First-principles data

HSE06 (relaxed in HSE06) predicts that F on O's site in amorphous InGaZnO4 of low density (4.75 g/cm³) (at an O site originally bonded to In at 2.11 Å, In at 2.14 Å, In at 2.26 Å) (remark: a learned potential made the glass; not checked against measurements; one site in one model) has an Ec − ε(1-/1+) of -0.19 eV.